formula, space group, system, method, result
trigonal ordered In0.25Ga0.75Se0.5S0.5, P-3m1, "neutral In vacancy defect (VIn), 48-atom cell", vdW-DF2, calculated occupied-unoccupied gap 0.000 eV
triclinic Ga7As5Sb2, P1, "neutral antisite Ga on the Sb sublattice (GaSb) (site 1 of 2), 28-atom cell", optB88-vdW, calculated occupied-unoccupied gap 0.000 eV
ilmenite LiNbO3, -, "Ba-for-Nb substitution (BaNb), 1 in 8", DSH, calculated occupied-unoccupied gap 4.206 eV; total spin magnetic moment of the cell 3 Bohr magnetons; maximum spin magnetic moment on a single atom 0.643 Bohr magnetons
Ti3Al, P63/mmc, "W substituting for Ti, 1 in 18", hybrid DFT (HSE06), calculated occupied-unoccupied gap 0.000 eV